Computed values

When Hf1 O5 Y2 (space group P21/c) is calculated with r2SCAN meta-GGA, the calculated minimum direct band gap with spin-orbit coupling is 4.77 eV. When Bi2 Cu1 Fe1 O6 (space group R3) is calculated with HSE06 hybrid DFT, the magnitude of the largest Fe magnetic moment within atomic spheres is 3.87 Bohr magnetons and the magnitude of the largest Cu magnetic moment within atomic spheres is 1.02 Bohr magnetons.